monoclinic Ba2Pd7Hg3O14 (C2/m), -1.2% uniaxial strain along [001] by PBE → D(E) averaged from about 0.4 eV below to about 0.4 eV above EF 0.179 states/eV per atom, strain energy per atom 0.762 meV/atom, stress along the uniaxial loading direction (positive for tension) -1.498 GPa
TaNbMo2S8 (Pm) by LDA → D(E) averaged from about 0.4 eV below to about 0.4 eV above EF 0.519 states/eV per atom